{"formula": "ordered Y2In0.5Ga0.5N", "sg": "#187", "xc": "r²SCAN", "average volume per atom [Å^3/atom]": 20.5}